Simulation summary

| Compound | Space group | Method | Result |
|---|---|---|---|
| BiTlO4 | P2/c, #13 | r2SCAN meta-GGA | bulk modulus 115 GPa |
| SnPbSe3 | Pnma, #62 | r2SCAN+rVV10 | bulk modulus 32 GPa |
| NiZnCuO3 | Cm, #8 | r2SCAN+U | volume 10 Å³ per atom |
| Mn5S8 | F-43m, #216 | HSE06+D3 | volume 19 Å³ per atom |